First-principles data

Formula, Space group, System, Theory, Formation energy per atom [eV per atom]
CuAgIn2Se4, I-4, -, PBEsol, -0.39
hexagonal Sb₂Ge₃O₉, "P6₃/m, No. 176", "free-standing 2D crystal, 1 layer", rev-vdW-DF2, -1.53
orthorhombic PbSnNF, "Pmm2, No. 25", -, rev-vdW-DF2, -0.65
Mg2SnZnO4, Cmmm, -, SevenNet-l3i5 (machine-learned potential), -1.70